Ti-Ni-Al compound Ti2NiAl in I4/mmm; DFT-r2SCAN; imaginary part of the interband dielectric function at 0.5 eV: 64; imaginary part of the interband dielectric function at 0.75 eV: 42; imaginary part of the interband dielectric function at 1 eV: 38; imaginary part of the interband dielectric function at 1.25 eV: 36; imaginary part of the interband dielectric function at 1.5 eV: 25; imaginary part of the interband dielectric function at 2 eV: 18
Y-Al compound Y3Al2 in P4/mbm; DFT-r2SCAN; imaginary part of the interband dielectric function at 3 eV: 8.8; imaginary part of the interband dielectric function at 5 eV: 8.2